DFT results

Q: What does r²SCAN give for KSi₂N₃ (Cmc2₁, orthorhombic) (at 300 K)?
A: The median free path (heat carriers) is 160 nm, the median speed (heat carriers) is 5.3 km/s and the median lifetime (heat carriers) is 28 ps.

Q: What does r²SCAN give for Ba₆SnNb₄O₁₈ (R3̄m, rhombohedral) (at 600 K)?
A: The median free path (heat carriers) is 14 nm, the median speed (heat carriers) is 2.7 km/s and the median lifetime (heat carriers) is 4.3 ps.

Q: What does r²SCAN give for chalcopyrite copper thiogallate (at 300 K)?
A: The median free path (heat carriers) is 220 nm, the median speed (heat carriers) is 2.8 km/s and the median lifetime (heat carriers) is 80 ps.

Task: estimate the r²SCAN result for HfNF (P21/c) (at 300 K).
Answer: median free path (heat carriers) 7.7 nm, median speed (heat carriers) 3.3 km/s and median lifetime (heat carriers) 3.4 ps